Calculated properties

PET-OMat-S (machine-learned potential) predicts that zinc-blende BP in #216 has a mean lattice thermal conductivity at 300 K of 418.6 W/(m K) and a mean lattice thermal conductivity at 300 K with a single isotope of each element of 468.1 W/(m K). In experiments on it, the thermal conductivity is 490 W/(m K).